[RPBE ΔSCF on r2SCAN+rVV10 geometries] Ir(111)-(2×2)-O (θ = 1/4, fcc sites), surface Ir atom (bonded to O and 9 Ir, and to Cl of the adsorbate; 1.2 Å below the adsorbate-free surface's top heavy atom) beside reacted SOCl2 (split into ClOS (on Ir and O) and Cl (on Ir)), adsorbate coverage of 0.98 per nm² (remark: other products may be lower): Ir 4f7/2 BE (vs. E_F, one-point calibration to experiment) = 60.70 eV, E_B(Ir 4f7/2) − E_B(substrate Ir 4f7/2) = -0.11 eV